Calculations on CH3CH2CH2CH* → CH3CH2CH2C* + H* on Ru(0001) with harmonic transition-state theory on r2SCAN+rVV10//rev-vdW-DF2 (remark: the same calculation in rev-vdW-DF2 missed its lab check on barriers) yield a log10 of the rate constant of the forward reaction in s⁻¹ at 200 °C of 13.0, a log10 of the rate constant of the forward reaction in s⁻¹ at 300 °C of 13.1, a log10 of the rate constant of the forward reaction in s⁻¹ at 400 °C of 13.1 and a log10 of the backward rate constant in site⁻¹ s⁻¹ at 300 °C and unit coverages of 5.3.